Simulation summary

## rhombohedral MgNi2TaO6 (R3, rhombohedral)
CHGNet 0.3.0 (machine-learned potential) results
bulk modulus: 101 GPa

## Ba2MgS2Br2 (I4/mmm)
LDA results
cell volume per atom: 27.4 Å³ per atom